DFT results

HSE06 hybrid DFT gives threefold vacancy beside Ta and Al in polar HfO2 at Δμ(O) = −4 eV a thermal trap depth of the first electron of 2.44 eV, an optical depth of the first trapped electron of 3.58 eV, an effective electron correlation energy U of 0.536 eV and a binding energy of 0.776 eV.

VASP (PBEsol, Makov-Payne) gives vacancy on a fourfold site next to Nb and Mg in Y<sub>2</sub>O<sub>3</sub> at a relative chemical potential Δμ(O) of −2 eV a thermal trap depth of the first electron of 2.11 eV, a first-electron relaxation energy of 1.02 eV, an effective electron correlation energy U of 0.530 eV and a binding energy of 0.848 eV.

VASP (HSE06 single points, Freysoldt) gives fourfold-coordinated F adjacent to Ge and Sr in ZrO<sub>2</sub> at Δμ(O) = −1 eV a thermal trap depth of the first electron of 1.14 eV and an optical depth of the first trapped electron of 2.70 eV.